Simulation summary

- Nb3V3Rh2 (space group R32): r²SCAN bulk modulus 220 GPa
- Sr3Rh3Cu8 (space group Immm): r²SCAN absorption of a small sphere in water (400 to 700 nm) 19 μm²/μm³, absorption of a small sphere in water (700 to 1350 nm) 6.2 μm²/μm³
- LaBi2Sb2 (space group Cmcm): r2SCAN+rVV10 width of hyperbolic range 0.00 eV, mean interband ε2 from 800 to 2500 nm 43
- CmCl5 (space group P-1): r2SCAN+rVV10 electron mass (at 10° from [1−11]) 2.5 m_e, electron mass (at 27° from a) 14 m_e